{"formula": "O vacancy with added Cl near the amorphous SiO₂/amorphous InGaZnO₄ interface", "case": "d_int = 0.3 Å (in a-SiO₂, from interface #1)", "xc": "HISS", "remark": "one site in one model; shallow levels aren't counted", "Fermi-level-independent charge state in the band gap of amorphous InGaZnO₄ [e]": 1}
{"formula": "Si_Ga defect near the interface between amorphous Al₂O₃ and the amorphous InGaZnO₄ beneath it", "case": "d_int = 2.1 Å (in a-InGaZnO₄, from interface #1)", "xc": "TASK", "remark": "one site in one model; shallow levels aren't counted", "Fermi-level-independent charge state in the band gap of amorphous InGaZnO₄ [e]": 1}
{"formula": "oxygen vacancy near the a-HfO₂/a-InGaZnO₄ interface", "case": "mixed Ga/Zn coordination (1 Ga, 2 Zn), 1.4 Å inside a-InGaZnO₄ from interface 1", "xc": "r2SCAN meta-GGA", "remark": "one site in one model; shallow levels aren't counted; includes a wider rearrangement of the stack; a lower structure may be missing", "Fermi-level-independent charge state in the band gap of amorphous InGaZnO₄ [e]": 2}